First-principles data

the reaction C2H2* → CHC* + H* on Mo(110); rev-vdW-DF2 (remark: not checked against measurements); energy change of the surface reaction, each species adsorbed on its own: -0.03 eV